Calculated properties

- WNbSe₄ (space group Cm, monoclinic), atomically thin sheet, 1 layer: r2SCAN+D3(BJ) mean nearest-neighbour distance 2.545 Å, vertical distance between the top and bottom atoms 3.395 Å, lattice parameter along the a axis 3.388 Å, b lattice parameter 5.870 Å
- α-tungsten monoboride (space group I4₁/amd, tetragonal), (110) facet, 6.6 Å film: GGA-PBEsol surface energy 2.7 J m-2